Simulation summary

Crystal & Symmetry & System & Method & Result & measured \\
\hline
(010)-oriented Be$_2$As$_2$O$_7$ surface & P$\bar{1}$ & - & r2SCAN & VBM depth below vacuum 8.73 eV & - \\
IrWO$_6$ & R$\bar{3}$ & - & r2SCAN+U & maximum local moment m$_{max}$ 0.63 μ_B; net magnetization 0.00 T; absolute value of the spin polarization at E$_F$ 0.00 %; FM stabilisation energy against the most favourable competing order -83 meV per magnetic atom & - \\
LiF & Fm-3m & - & r2SCAN & ΔE$_f$ -3.17 eV per atom & formation enthalpy -616 kJ/mol (298.15 K) \\
Na2VCoH6 & Fm-3m & - & r2SCAN+rVV10 & maximum local moment m$_{max}$ 2.03 μ_B; net magnetization 0.54 T; absolute value of the spin polarization at E$_F$ 100 %; FM stabilisation energy against the most favourable competing order 52 meV per magnetic atom & - \\
Cu$_3$O$_4$ & P2$_1$/c & - & r2SCAN+U & mean atomic volume 10.2 A^3/atom & - \\
(01$\bar{1}$2)-oriented NbCr$_2$C$_2$ surface & P$\bar{3}$m1 & - & r2SCAN & surface formation energy 1.88 J m⁻² & - \\
sodium trivanadate (NaV$_3$O$_8$) & P2$_1$/m & - & r2SCAN+rVV10 & modulus of elasticity in shear 39 GPa; Young's modulus 96 GPa & - \\
NbWMn4 & F-43m & double counting: fixed, bands: r2scan, kelvin: 600 & r2SCAN+DMFT at 600 K with a fixed double counting & magnetic-ion contribution to the states at the poorer edge of the DMFT gap (0 if there is no gap or a wide band sets it) 0.00 % & - \\
WScGe2 & Pbam & - & r2SCAN & ΔE$_f$ -0.41 eV per atom & - \\
FePd$_2$Ag & P4/mmm & - & r2SCAN & modulus of elasticity in shear 57 GPa; Young's modulus 153 GPa & - \\
(001)-oriented ordered CrAs$_{0.5}$P$_{0.5}$ surface & Pmmn & - & r2SCAN & surface formation energy 1.22 J m⁻² & - \\
MnPdGe$_2$ & P2$_1$/m & - & r2SCAN & net magnetic moment μ 0.76 Bohr magnetons per atom & - \\
chromium diboride (CrB$_2$) & Cmmm & - & r2SCAN & ΔE$_f$ -0.35 eV per atom & CrB2 (P6/mmm): formation enthalpy -125.4 kJ/mol, or -0.43323 eV/atom (298 K) \\
BaTi$_5$Al$_3$ & P2$_1$/c & - & r2SCAN & maximum local moment m$_{max}$ 0.52 μ_B; net magnetization 0.01 T; absolute value of the spin polarization at E$_F$ 0.00 % & - \\
Li$_6$BeI$_8$ & Fm$\bar{3}$m & - & r2SCAN & ΔE$_f$ -1.15 eV per atom & - \\
Mo5P3 & Pm & - & r2SCAN+rVV10 & calculated density 8.30 g cm⁻³; energy above the convex hull of competing phases 106 meV atom⁻¹; atomisation energy per atom 5.52 eV per atom; electronic DOS g(E$_F$) 0.51 per eV per atom & - \\